DFT results

## Ca₂Rh₃As (calcium rhodium arsenide) in #166, neutral B in an interstitial position, supercell of 24 atoms
AM05 results
density of states N(E) averaged over approximately EF ± 0.4 eV: 0.515 states/eV per atom

## Hf₃AlN (hafnium aluminum nitride) in #63, Ru-on-Hf substitution (15-fold site), 1 out of 18
rev-vdW-DF2 results
density of states N(E) averaged over approximately EF ± 0.4 eV: 0.489 states/eV per atom

## V₂Co intermetallic in #140
WC results
density of states N(E) averaged over approximately EF ± 0.4 eV: 1.207 states/eV per atom

## Ta₂MoO₆ (tantalum molybdenum oxide) in #12
r2SCAN+D3(BJ)-ATM results
density of states N(E) averaged over approximately EF ± 0.4 eV: 0.404 states/eV per atom
spin polarization P close to the Fermi level: 5.04 %
maximum atom-resolved spin moment: 2.033 μB

## HfTiN2 in R-3m, neutral Hf-on-Ti antisite, 28-atom cell
MGGAC results
density of states N(E) averaged over approximately EF ± 0.4 eV: 0.371 states/eV per atom

## PtIn₆ intermetallic in #123, neutral vacancy on the In sublattice (site 1 of 3), supercell of 28 atoms
PBEsol results
density of states N(E) averaged over approximately EF ± 0.4 eV: 0.457 states/eV per atom

## Y₂ScGaN (yttrium scandium gallium nitride) in #123, neutral vacancy on the Ga sublattice, supercell of 30 atoms
LDA results
density of states N(E) averaged over approximately EF ± 0.4 eV: 0.702 states/eV per atom

## La6In2N in Fm-3m, C substituting for N, 1 in 4
r2SCAN+SOC results
density of states N(E) averaged over approximately EF ± 0.4 eV: 0.924 states/eV per atom